Relaxed structures from a DFT study of interstitial O near the interface of amorphous HfO2 on amorphous SiO2

They can include metastable forms and reference structures, such as a clean host or a free molecule. Learned potentials proposed many of the starting structures, and made any amorphous part.

A periodic cell (Hf80O301Si70), relaxed in HSE06:
451
Lattice="11 11 0 -11 11 0 0 0 24.3671" pbc="T T T"
Hf -3.007 7.36 0.149
O 7.018 14.649 0.052
O -3.941 14.663 0.059
Hf -2.964 18.351 0.088
Hf 3.369 10.786 0.202
Si -3 13.328 0.157
Si 8.024 13.376 0.177
Hf -7.782 10.747 0.273
O 0.777 19.618 0.418
O 1.248 14.267 0.541
O 1.143 3.303 0.551
O 0.872 8.795 0.653
O -3.977 12.189 0.85
Hf -6.707 7.594 0.888
Hf 4.339 7.596 0.91
O 7.102 12.243 0.944
O -1.664 13.76 1.014
O -1.677 2.831 1.075
Hf -0.427 4.681 1.132
Hf -0.386 15.589 1.092
O -4.806 8.01 1.216
O 6.264 8.02 1.201
Hf -0.223 21.21 1.183
O -9.515 11.27 1.321
O 1.726 11.304 1.284
O -2.026 8.685 1.421
Hf -0.123 10.505 1.449
O -2.253 16.805 1.361
O -1.975 19.709 1.381
O -2.316 5.818 1.486
Hf -3.734 10.082 1.49
Hf 7.306 10.099 1.478
O 3.536 9.319 1.844
O 4.044 11.941 1.846
O -7.644 9.263 1.866
O -7.091 11.853 1.89
O -1.999 11.135 1.999
O 9.164 11.167 1.988
Hf 2.291 13.145 2.059
Hf -8.76 13.19 2.083
O 0.593 5.978 2.259
O 0.634 16.842 2.277
O -6.752 14.315 2.417
O 3.423 6.724 2.474
O 4.173 14.401 2.532
O 3.43 17.69 2.473
Hf -5.347 12.893 2.68
Hf 5.688 12.985 2.701
O -3.629 13.946 2.768
O -5.222 10.763 2.909
O 5.87 10.838 2.91
O 0.14 12.315 2.857
O 0.194 20.048 2.909
O 0.172 9.18 3.024
O 7.436 14.016 2.987
Hf -3.159 15.911 2.994
O 0.312 1.846 3.084
Hf -1.704 1.922 3.102
Hf -1.767 12.879 3.112
O -1.204 15.099 3.129
O 1.942 3.881 3.221
O -1.148 4.166 3.231
Hf -3.079 4.986 3.24
Hf 1.616 7.685 3.208
Hf 1.618 18.58 3.23
O -3.477 9.165 3.337
O 7.574 9.19 3.299
Hf -1.681 8.318 3.421
O 1.467 14.427 3.397
Hf -1.664 19.26 3.424
Hf -7.355 10.454 3.505
Hf 3.739 10.49 3.473
Hf 3.829 4.964 3.584
O -5.006 5.5 3.645
O -5.046 16.377 3.611
Hf 4.019 16.107 3.696
O 2.569 12.046 3.892
O -8.452 12.076 3.954
O -2.754 17.587 4.186
Hf 0.429 5.046 4.28
O -2.661 6.697 4.335
O 8.23 11.61 4.349
Hf 0.323 15.957 4.303
O -0.089 7.136 4.402
O 2.758 8.831 4.422
O -2.852 11.609 4.363
O -0.128 18.069 4.408
O -8.29 8.748 4.464
O 2.177 6.079 4.637
O -5.625 12.696 4.638
O 5.395 12.729 4.627
O 2.155 16.95 4.58
Hf 6.668 10.19 4.825
Hf -4.382 10.138 4.85
Hf 1.132 12.949 4.991
O -3.042 14.923 4.989
Hf 1.093 1.923 5.081
O -0.948 13.255 5.149
O -1.026 2.304 5.228
O -6.376 10.179 5.203
O 4.671 10.252 5.204
O 3.922 3.937 5.339
O -1.71 9.105 5.334
O 3.838 14.88 5.316
O -1.708 20.039 5.306
O -3.331 4.457 5.447
O 6.125 8.287 5.4
O -4.885 8.196 5.453
Hf -4.485 17.35 5.47
O 4.487 6.385 5.553
O 4.473 17.286 5.558
O 1.294 3.859 5.702
Hf -4.45 6.255 5.697
O 0.309 11.13 5.705
O -10.718 11.155 5.762
O 1.218 14.87 5.808
O -0.785 5.311 6.005
O -0.887 16.3 6.01
Hf -6.907 8.373 6.131
Hf 4.111 8.429 6.126
Hf -1.795 11.294 6.057
Hf 9.183 11.387 6.116
Hf -1.149 7.306 6.223
O -3.653 15.496 6.156
Hf 4.445 13.212 6.335
Hf -1.172 18.293 6.27
Hf -6.541 13.221 6.353
Hf -1.887 3.651 6.582
Hf 2.779 5.203 6.571
O 2.421 12.664 6.619
Hf 2.706 16.148 6.572
O -3.713 10.648 6.687
O 7.288 10.711 6.675
O -8.546 12.656 6.662
Hf -1.792 14.543 6.662
O -3.015 17.893 7.01
O -2.939 6.798 7.059
O 0.478 8.041 7.139
O 0.463 19.03 7.146
O -2.603 12.796 7.157
O 8.365 12.878 7.185
O 2.777 9.747 7.344
Hf 0.82 10.079 7.278
Hf 0.789 21.063 7.341
O -8.255 9.718 7.368
O 3.12 18.014 7.418
O 3.165 7.046 7.455
O -6.115 11.541 7.517
O 4.885 11.59 7.542
O 5.898 13.917 7.58
O -5.12 13.835 7.673
O -1.204 10.318 7.78
O 9.764 10.348 7.799
O 3.419 3.721 7.94
O -5.944 8.738 7.89
O 5.077 8.762 7.895
O 3.413 14.702 7.931
O 0.041 3.084 7.989
O 1.27 5.515 8.006
O -0.026 14.079 8.003
O 1.237 16.501 8.032
O -5.162 5.794 8.077
O 5.753 5.772 8.194
Hf -4.233 11.966 8.231
Hf 6.754 12.022 8.243
Hf 1.852 2.274 8.535
O -2.177 4.276 8.494
Hf 1.825 13.268 8.511
O -2.177 15.26 8.558
O -10.138 11.507 8.746
O 0.863 11.501 8.706
Hf 1.687 7.407 8.805
Hf 1.686 18.401 8.8
Hf -6.976 10.347 8.939
Hf 4.031 10.345 8.946
Hf -3.254 17.036 8.863
Hf -3.2 6.057 8.952
Hf -0.158 4.655 9.24
O -1.196 6.523 9.232
Hf 5.109 15.033 9.223
O -1.226 17.534 9.212
Hf -6.09 7.38 9.345
Hf 4.898 7.372 9.336
Hf -5.901 15.017 9.273
Hf -0.198 15.667 9.276
O -7.654 12.284 9.514
O 3.316 12.287 9.501
O 0.438 19.961 9.544
O 0.434 8.945 9.583
O -4.909 10.444 9.581
O 6.106 10.467 9.582
O -7.809 8.486 9.664
O 3.181 8.515 9.658
Hf -0.927 10.834 9.746
O -2.574 12.136 9.653
O 8.428 12.167 9.661
O -4.062 7.62 9.802
O 6.943 7.595 9.805
Hf 10.061 10.873 9.771
O 3.785 16.802 9.913
O 3.736 5.831 9.966
O 5.968 13.232 10.031
O -5.038 13.208 10.114
O -4.129 4.651 10.183
O -4.126 15.632 10.193
O 1.389 3.551 10.296
O 1.385 14.543 10.269
O 1.045 6.256 10.483
O 1.05 17.272 10.497
O 9.062 9.301 10.642
Hf -3.032 13.938 10.584
Hf 7.982 13.951 10.59
O -1.935 9.286 10.662
O -1.148 3.718 10.897
Hf -0.592 7.684 10.882
O -1.152 14.713 10.924
Hf -0.607 18.708 10.861
Hf -3.945 9.365 10.993
Hf 7.048 9.353 10.977
O -7.022 14.656 11.039
O 3.992 14.654 11
O -0.208 0.926 11.216
O -0.172 11.907 11.169
O -5.876 8.341 11.292
O 5.124 8.349 11.286
O -7.098 10.593 11.274
O 3.912 10.601 11.256
Hf -6.785 12.677 11.408
Hf 4.194 12.681 11.385
Hf 2.591 5.093 11.475
Hf 2.599 16.072 11.455
O -2.05 6.628 11.841
Hf 0.285 2.644 11.924
Hf 0.277 13.627 11.894
O -2.01 17.664 11.885
Si -6.816 9.311 12.212
Si 4.181 9.32 12.2
O -3.673 10.896 12.163
O 7.339 10.882 12.165
O 2.379 12.897 12.348
O -8.629 12.903 12.363
O -3.152 13.442 12.447
O 7.853 13.437 12.438
O 0.339 18.963 12.547
O 0.363 7.809 12.574
O -5.569 12.563 12.936
O 5.439 12.567 12.889
O 1.063 15.367 12.948
O 1.004 4.378 13.018
O 3.489 5.942 13.024
O -3.733 8.197 12.951
O 7.255 8.207 12.968
O -8.068 8.705 13.03
O 2.904 8.728 12.985
Si 7 12.186 13.04
O 3.503 16.893 13.016
Si -4.001 12.195 13.053
Si -2.619 7.018 13.275
Si -2.598 18.067 13.305
O -5.779 9.728 13.42
O 5.208 9.74 13.416
O 0.343 1.966 13.819
Si 1.838 12.441 13.842
O 0.331 12.976 13.789
Si -9.148 12.436 13.86
O -9.072 10.859 13.985
O 1.876 10.864 13.956
O -3.306 5.809 14.086
Si 0.045 7.577 14.126
Si -4.815 8.655 14.131
Si 6.181 8.688 14.148
O -3.273 16.862 14.13
Si 0.055 18.641 14.091
O -1.325 15.177 14.227
O -1.563 7.748 14.265
Si 2.249 9.371 14.337
O -1.546 18.812 14.292
O -1.35 4.175 14.405
Si 4.333 6.074 14.385
O -5.607 7.289 14.386
Si -8.709 9.366 14.379
Si 0.267 15.588 14.394
Si 4.348 17.031 14.379
Si 0.251 4.568 14.492
O 5.375 7.337 14.456
O -3.54 11.908 14.575
O 7.436 11.928 14.576
O 5.057 15.588 14.63
O -5.912 15.65 14.592
O 0.441 17.172 14.593
O 0.427 6.149 14.735
O 0.927 8.663 14.913
O -8.167 13.105 14.931
O 2.807 13.115 14.915
O 0.965 19.656 14.94
Si -2.568 15.77 15.102
Si -2.637 4.808 15.18
O -3.922 9.363 15.274
O 7.096 9.403 15.275
O 3.335 9.353 15.52
O -7.636 9.351 15.583
Si -3.352 10.839 15.743
Si 7.753 10.857 15.718
O -3.749 14.83 15.715
O -3.79 3.821 15.778
O 3.471 6.298 15.757
O 0.734 14.931 15.792
O 3.547 17.327 15.773
O 0.752 3.893 15.872
Si -5.359 14.945 15.944
Si 5.59 14.875 15.992
O 9.328 10.938 16.137
O -5.99 13.485 16.244
O -1.823 10.901 16.297
O 4.938 13.415 16.296
O -2.05 5.66 16.421
Si -7.518 13.003 16.4
Si 3.379 12.985 16.416
O -1.839 16.451 16.368
O 0.268 12.487 16.815
O 0.423 1.415 16.854
Si 3.394 9.956 17.009
O -4.256 11.241 17.012
O -7.717 11.535 17.006
O 3.047 11.518 16.98
Si 0.985 2.933 17.144
Si -7.612 9.945 17.079
O 7.046 11.25 17.106
Si 0.879 13.987 17.09
Si 4.172 6.186 17.218
O -5.901 15.846 17.199
O 5.038 15.758 17.25
Si 4.325 17.221 17.2
O 2.587 2.934 17.378
O -5.401 7.208 17.363
Si 10.094 11.641 17.393
O 2.476 13.938 17.367
O 5.213 7.378 17.549
O 4.891 9.91 17.492
Si -1.004 11.697 17.453
O -6.211 9.644 17.762
Si -2.105 16.736 17.923
Si -1.999 5.756 18.023
O 2.489 9.06 17.991
O -8.664 9.164 18.02
O -3.456 17.538 18.074
O -1.746 1.782 18.207
Si -4.834 10.314 18.178
Si 6.236 10.367 18.16
O -1.883 12.848 18.208
O 3.042 6.418 18.357
O 0.129 14.513 18.434
O 3.274 17.63 18.351
O 0.274 3.41 18.523
O -0.657 6.517 18.492
O -3.899 9.04 18.516
O 10.403 10.519 18.523
O -0.885 17.608 18.479
O -3.207 6.571 18.632
Si -4.459 7.525 18.638
Si 6.417 7.495 18.617
O 6.988 9.005 18.608
O -0.582 10.667 18.631
O -2.171 4.295 18.662
O -2.316 15.372 18.748
Si -1.227 3.07 19.047
Si -1.339 14.137 19.035
Si 2.656 7.85 19.056
Si 2.606 18.938 19.056
O -5.037 11.214 19.481
O 5.982 11.267 19.457
O 1.215 18.491 19.654
O 1.273 7.661 19.804
Si -0.267 7.254 19.873
Si -0.335 18.218 19.853
O -5.195 7.231 20.041
Si 9.93 10.206 20.041
O 5.979 7.041 20.113
Si -1.092 10.224 20.108
O 3.744 8.322 20.172
O -1.099 8.614 20.161
O -1.07 19.609 20.24
O -7.466 8.447 20.296
O -2.579 10.763 20.416
O 8.454 10.775 20.353
Si 7.042 11.497 20.636
O -1.354 13.881 20.645
O -1.318 2.869 20.663
Si -3.994 11.489 20.665
O -3.817 13.077 20.764
O 7.222 13.079 20.794
O -0.555 17.143 21.05
O -0.502 6.222 21.104
Si 4.782 7.501 21.108
Si -6.34 7.604 21.106
O -0.044 21.935 21.068
O -0.11 10.873 21.224
Si -2.631 2.851 21.619
Si -2.668 13.839 21.599
O 3.961 6.248 21.715
O 3.927 17.285 21.685
O -3.197 4.311 21.993
O 6.377 10.919 21.972
O -4.677 10.956 22.013
O -3.223 15.303 21.978
O -5.622 8.493 22.268
O 5.445 8.459 22.258
O 1.039 18.492 22.487
O 0.986 1.86 22.586
Si -10.569 11.323 22.553
O 1.005 12.872 22.582
O 5.195 15.221 22.642
Si -0.325 17.554 22.603
Si -0.375 6.642 22.664
O 0.981 7.579 22.686
Si 0.437 11.338 22.661
O 2.599 15.115 22.739
O -5.812 15.186 22.694
O 2.586 4.099 22.79
Si 3.876 16.145 22.846
Si 3.874 5.119 22.89
O -9.276 10.273 22.906
Si -4.925 9.749 23.02
Si 6.17 9.716 22.988
O 1.748 10.304 22.983
O -2.472 13.027 23.001
O 8.575 13.06 23.038
Si -4.32 4.607 23.135
O -1.642 7.483 23.131
Si -4.318 15.596 23.141
O -1.56 18.423 23.114
Si 1.605 19.643 23.428
Si 1.924 2.811 23.527
Si 2 13.801 23.479
O -4.238 6.128 23.572
Si 1.6 8.718 23.607
O -0.173 16.325 23.646
O -4.233 17.13 23.552
O -0.263 5.389 23.689
O 10.405 10.955 23.712
O -7.83 8.596 23.818
O 7.538 9.342 23.772
O -3.567 9.351 23.814
O 3.204 8.62 23.854
O -0.514 11.064 23.904
O 3.143 12.806 24.05
O -5.845 10.294 24.246
O 5.314 10.294 24.249
O -7.984 12.808 24.189
O 3.928 5.909 24.289
O 3.918 16.913 24.259

A periodic cell (Hf80O301Si70, charge -1, net moment 1 μB), relaxed in HSE06:
451
Lattice="11 11 0 -11 11 0 0 0 24.3671" pbc="T T T"
O -3.945 14.663 0.085
O 7.027 14.656 0.06
Hf -2.938 18.348 0.088
Hf -2.974 7.363 0.157
Hf -7.771 10.718 0.242
Hf 3.369 10.777 0.217
Si -2.998 13.322 0.158
Si 8.023 13.367 0.173
O 0.753 19.614 0.381
O 1.169 3.28 0.561
O 0.833 8.78 0.623
O 1.265 14.252 0.554
O -3.985 12.172 0.816
Hf -6.682 7.596 0.883
Hf 4.349 7.598 0.938
O 7.086 12.233 0.913
O -1.656 13.762 0.996
O -1.671 2.82 1.062
Hf -0.4 4.665 1.143
Hf -0.384 15.62 1.091
O -4.777 8.012 1.24
O 6.279 8.036 1.213
O -2.202 16.753 1.239
Hf -0.225 21.186 1.201
O -9.489 11.223 1.301
O 1.705 11.282 1.277
O -2.277 5.755 1.387
Hf -0.131 10.472 1.438
O -1.951 19.682 1.39
O -2.009 8.666 1.465
Hf -3.7 10.081 1.504
Hf 7.313 10.092 1.481
O -7.618 9.243 1.851
O 3.549 9.314 1.873
O -7.087 11.823 1.858
O 4.012 11.922 1.867
O -1.982 11.156 1.991
O 9.143 11.155 1.959
Hf -8.785 13.119 2.069
Hf 2.241 13.114 2.099
O 0.592 5.953 2.32
O 0.614 16.874 2.319
O -6.844 14.283 2.402
O 3.38 6.716 2.467
O 4.148 14.382 2.519
O 3.431 17.687 2.456
Hf -5.366 12.884 2.612
Hf 5.67 12.961 2.67
O -3.633 13.882 2.74
O -5.189 10.779 2.88
O 5.889 10.833 2.913
O 0.173 12.359 2.852
O 7.426 13.968 2.942
Hf -3.213 15.869 2.886
O 0.233 20.013 2.909
O 0.287 1.713 3.031
O 0.201 9.164 3.039
Hf -1.69 1.892 3.091
Hf -3.097 4.929 3.1
Hf -1.727 12.924 3.105
O -1.203 15.12 3.087
O -1.155 4.158 3.222
Hf 1.637 7.663 3.263
O 7.652 9.24 3.311
Hf 1.652 18.558 3.257
O 1.799 3.7 3.363
O -3.407 9.248 3.386
O 1.478 14.457 3.428
O -5.158 16.417 3.379
O -5.027 5.495 3.497
Hf -1.643 8.333 3.502
Hf -7.339 10.435 3.492
Hf 3.743 10.488 3.512
Hf -1.635 19.247 3.461
Hf 3.83 4.95 3.568
Hf 4.004 16.083 3.665
O -8.417 12.061 3.944
O 2.558 12.05 3.939
O -2.776 17.63 3.916
O -2.713 6.679 4.147
Hf 0.388 5.058 4.343
Hf 0.29 15.96 4.34
O 2.779 8.817 4.446
O -2.764 11.643 4.393
O 8.28 11.601 4.369
O -0.08 7.138 4.512
O -8.251 8.757 4.467
O -0.086 18.071 4.523
O 2.198 6.049 4.626
O -5.558 12.684 4.591
O 5.386 12.741 4.601
O 2.178 16.951 4.583
Hf 6.713 10.14 4.843
Hf -4.344 10.246 4.853
O -3.295 15.332 4.857
Hf 1.147 2.047 5.009
Hf 1.138 13.039 5.039
O -0.989 13.438 5.137
O -0.988 2.374 5.2
O -6.344 10.231 5.182
O 4.732 10.218 5.195
O -3.387 4.454 5.322
O 6.155 8.214 5.298
O -7.089 14.904 5.303
O 3.877 14.921 5.324
Hf -4.406 17.231 5.309
Hf -4.389 6.356 5.448
O -4.837 8.295 5.409
O -1.666 9.032 5.438
O -1.645 19.988 5.38
O 4.549 17.331 5.53
O 4.565 6.293 5.605
O -10.665 11.222 5.666
O 0.315 11.226 5.676
O 1.293 3.933 5.8
O 1.25 14.94 5.84
O -0.843 5.316 6.037
Hf -6.843 8.419 6.149
Hf 4.19 8.381 6.136
Hf -1.74 11.429 6.113
Hf 9.263 11.391 6.109
O -0.949 16.299 6.058
Hf -6.521 13.193 6.276
Hf 4.486 13.243 6.309
Hf -1.108 7.318 6.399
Hf -1.014 18.328 6.407
Hf -1.998 3.672 6.501
Hf -2.247 14.771 6.475
Hf 2.809 5.221 6.6
O -8.534 12.677 6.624
O 2.476 12.71 6.621
Hf 2.752 16.202 6.593
O 7.386 10.645 6.693
O -3.622 10.68 6.704
O -3.022 18.035 6.911
O -3.043 6.724 6.998
O -3.826 16.135 7.005
O -2.608 12.905 7.132
O 0.534 8.094 7.226
O -8.091 9.828 7.234
O 2.901 9.833 7.172
Hf 0.951 10.101 7.171
Hf -10.03 10.153 7.2
O 8.397 12.862 7.152
O 0.621 19.131 7.206
O 3.117 7.091 7.444
O -6.046 11.585 7.482
O 4.965 11.606 7.46
O -5.05 13.861 7.547
O 3.18 18.061 7.46
O 5.973 13.903 7.567
O -1.065 10.409 7.777
O 9.941 10.372 7.768
O 3.442 3.73 7.938
O 5.105 8.743 7.897
O -5.879 8.76 7.903
O 0.062 3.015 8.034
O 1.273 5.522 8.027
O 3.455 14.753 7.952
O 1.228 16.569 7.981
O 0.125 13.971 8.109
Hf -4.173 11.978 8.228
Hf 6.824 11.966 8.22
O -5.319 5.76 8.338
O -2.188 4.282 8.416
Hf 1.877 2.301 8.523
Hf 1.901 13.259 8.546
O -2.118 15.201 8.534
O 5.442 5.769 8.617
O -9.92 11.421 8.745
O 1.133 11.355 8.724
Hf -3.348 16.962 8.849
Hf -3.281 6.028 8.94
Hf -6.943 10.439 8.917
Hf 4.027 10.438 8.863
Hf 1.749 18.379 8.941
Hf 1.732 7.365 8.96
O -1.312 17.559 9.045
O -1.279 6.581 9.08
Hf -0.2 4.651 9.182
Hf -5.847 14.871 9.22
Hf 5.189 14.921 9.204
Hf -0.185 15.628 9.18
Hf -6.145 7.439 9.359
Hf 4.826 7.481 9.437
O -7.533 12.414 9.51
O 3.497 12.391 9.519
O -7.827 8.699 9.601
O 3.135 8.75 9.582
O -4.899 10.465 9.559
O 6.086 10.46 9.551
O -2.507 12.063 9.616
O 8.485 12.062 9.631
O 0.418 8.877 9.72
Hf -0.781 10.742 9.747
O 0.426 19.891 9.683
O -4.095 7.613 9.818
O 6.905 7.605 9.796
Hf 10.204 10.749 9.752
O 6.047 13.178 10.048
O 3.381 17.163 10.007
O 3.252 6.292 10.121
O -4.957 13.159 10.069
O -4.044 4.555 10.182
O -4.046 15.526 10.153
O 1.399 3.552 10.301
O 1.451 14.565 10.312
O 0.783 6.135 10.508
Hf -2.908 13.877 10.526
O 0.852 17.181 10.484
O 9.047 9.291 10.634
Hf 8.037 13.841 10.578
O -1.951 9.293 10.656
Hf -0.713 18.6 10.822
O -1.148 3.717 10.854
Hf -0.698 7.604 10.873
Hf 7.045 9.363 10.942
O -1.107 14.75 10.905
Hf -3.95 9.386 10.963
O -6.994 14.806 10.955
O 4.055 14.787 10.96
O -0.136 0.944 11.133
O -0.094 11.966 11.083
O -5.915 8.425 11.287
O 5.085 8.438 11.34
O -7.078 10.716 11.316
O 3.928 10.722 11.361
Hf -6.783 12.779 11.432
Hf 4.232 12.765 11.437
Hf 2.483 5.132 11.507
Hf 2.535 16.106 11.475
O -2.176 6.583 11.823
Hf 0.272 2.661 11.891
Hf 0.302 13.671 11.882
O -2.151 17.62 11.855
Si -6.839 9.398 12.216
O -3.729 10.882 12.184
O 7.26 10.862 12.183
Si 4.164 9.419 12.265
O -8.603 13.011 12.383
O 2.42 12.995 12.389
O -3.041 13.393 12.403
O 7.974 13.361 12.443
O 0.315 7.725 12.546
O 0.287 18.831 12.498
O -3.802 8.2 12.945
O -5.514 12.685 12.915
O 5.501 12.684 12.925
O 0.923 4.406 13.034
O 7.187 8.212 12.975
O -8.118 8.765 12.977
O 2.865 8.773 12.982
Si -3.969 12.223 13.035
O 1.011 15.409 12.985
O 3.421 5.928 13.079
Si 7.03 12.186 13.06
O 3.457 16.9 13.066
Si -2.707 7.003 13.263
Si -2.681 18.053 13.287
O -5.838 9.765 13.469
O 5.155 9.779 13.529
O 0.327 1.969 13.79
O 0.325 12.984 13.772
Si -9.15 12.497 13.86
Si 1.841 12.492 13.855
O -9.026 10.924 13.97
O 1.909 10.917 13.965
O -3.378 5.808 14.108
Si -0.013 7.574 14.101
Si -4.859 8.678 14.137
O -3.34 16.861 14.147
Si 0.004 18.628 14.054
O -1.623 7.732 14.223
Si 6.145 8.694 14.18
O -1.6 18.794 14.242
Si -8.759 9.404 14.336
Si 2.192 9.4 14.329
O -1.361 15.203 14.256
Si 4.285 6.079 14.419
O -5.653 7.316 14.416
Si 0.227 15.621 14.429
Si 4.31 17.046 14.414
O -1.398 4.201 14.454
Si 0.2 4.597 14.516
O 5.327 7.345 14.487
O -3.54 11.935 14.57
O 7.456 11.906 14.594
O -5.945 15.661 14.63
O 5.028 15.606 14.676
O 0.407 17.202 14.669
O 0.384 6.176 14.78
O 0.828 8.724 14.842
O 0.875 19.73 14.837
O -8.191 13.17 14.947
O 2.783 13.163 14.955
Si -2.61 15.79 15.12
Si -2.69 4.835 15.213
O -3.939 9.384 15.264
O 7.099 9.38 15.3
O 3.232 9.321 15.549
O -7.727 9.326 15.575
Si 7.762 10.83 15.732
Si -3.361 10.856 15.732
O -3.776 14.839 15.747
O -3.822 3.833 15.824
O 3.435 6.296 15.802
O 0.701 14.939 15.815
O 3.523 17.337 15.82
O 0.723 3.901 15.88
Si 5.558 14.883 16.032
Si -5.385 14.956 15.976
O 9.339 10.91 16.146
O -1.832 10.906 16.29
O 4.917 13.417 16.336
O -6.01 13.493 16.274
O -2.117 5.717 16.442
Si -7.541 13.02 16.412
Si 3.355 12.996 16.45
O -1.883 16.486 16.377
O 0.251 12.492 16.827
O 0.412 1.418 16.856
Si 3.37 9.959 17.013
O -4.254 11.259 17.011
O -7.74 11.536 16.975
O 3.02 11.522 16.99
Si -7.637 9.946 17.055
O 7.069 11.238 17.124
Si 0.855 13.993 17.109
Si 0.964 2.94 17.15
O -5.923 15.852 17.237
Si 4.312 17.226 17.237
Si 4.145 6.189 17.255
O 5.002 15.754 17.297
O 2.564 2.938 17.401
O -5.394 7.191 17.382
O 4.895 9.93 17.416
Si 10.088 11.637 17.397
O 2.449 13.943 17.405
Si -1.023 11.7 17.455
O 5.181 7.386 17.585
O -6.212 9.648 17.691
Si -2.13 16.751 17.936
Si -2.02 5.774 18.043
O 2.504 9.083 18.044
O -8.66 9.193 18.049
O -3.476 17.556 18.104
O -1.763 1.783 18.194
Si -4.849 10.319 18.156
Si 6.211 10.373 18.153
O -1.906 12.85 18.207
O 3.021 6.423 18.401
O 3.274 17.657 18.392
O 0.251 3.414 18.528
O -0.665 6.516 18.504
O -3.916 9.047 18.511
O 10.401 10.529 18.539
O 0.102 14.517 18.451
O -0.901 17.616 18.48
O -2.192 4.297 18.646
Si 6.388 7.499 18.648
O 6.94 9.014 18.643
O -0.603 10.665 18.63
O -3.206 6.587 18.701
Si -4.466 7.531 18.658
O -2.342 15.379 18.747
Si -1.252 3.071 19.038
Si -1.369 14.141 19.037
Si 2.647 7.861 19.095
Si 2.598 18.966 19.084
O 5.942 11.281 19.445
O -5.064 11.205 19.469
O 1.192 18.526 19.648
O 1.252 7.688 19.82
Si -0.281 7.258 19.887
Si -0.352 18.229 19.853
Si 9.903 10.212 20.049
O 5.961 7.031 20.142
O -5.217 7.25 20.052
Si -1.109 10.225 20.11
O 3.733 8.323 20.217
O -1.123 8.614 20.17
O -1.103 19.613 20.241
O -7.482 8.464 20.336
O 8.424 10.787 20.334
O -2.596 10.77 20.408
Si 7.008 11.5 20.626
O -1.391 13.88 20.644
O -1.347 2.864 20.652
Si -4.019 11.479 20.656
O -3.853 13.07 20.769
O 7.189 13.081 20.797
O -0.554 17.139 21.037
O -0.499 6.216 21.112
Si 4.773 7.495 21.143
Si -6.354 7.603 21.128
O 10.919 10.936 21.087
O -0.123 10.874 21.223
Si -2.654 2.847 21.615
Si -2.702 13.835 21.601
O 3.952 6.239 21.737
O 3.915 17.274 21.687
O -3.198 4.314 21.996
O -4.691 10.924 22
O 6.353 10.901 21.957
O -3.247 15.299 21.991
O 5.442 8.446 22.289
O -5.615 8.464 22.297
O 1.043 18.501 22.451
O 0.972 1.863 22.583
Si -10.578 11.322 22.564
O 1.001 12.864 22.592
O 5.207 15.228 22.648
Si -0.308 17.547 22.59
Si -0.337 6.622 22.674
O 1.019 7.558 22.671
Si 0.435 11.33 22.662
O -5.82 15.179 22.728
O 2.585 4.092 22.799
O 2.613 15.094 22.75
Si 3.868 5.115 22.918
O -9.278 10.271 22.885
Si 3.877 16.136 22.854
Si -4.906 9.728 23.028
Si 6.172 9.713 22.998
O 1.745 10.29 22.973
O -2.493 13.022 22.996
O 8.561 13.053 23.028
Si -4.311 4.619 23.146
O -1.555 18.405 23.095
O -1.597 7.466 23.153
Si -4.326 15.601 23.168
Si 1.599 19.642 23.407
Si 1.931 2.794 23.523
Si 2.009 13.781 23.493
O -4.225 6.14 23.581
Si 1.602 8.71 23.602
O -0.11 16.328 23.629
O -4.247 17.135 23.572
O -0.196 5.372 23.695
O 10.413 10.962 23.736
O -7.837 8.588 23.808
O -3.538 9.345 23.812
O 7.55 9.348 23.766
O 3.202 8.619 23.883
O -0.523 11.051 23.899
O 3.155 12.768 24.023
O -7.978 12.772 24.148
O -5.83 10.263 24.25
O 3.92 5.909 24.312
O 5.314 10.293 24.254
O 3.927 16.913 24.261
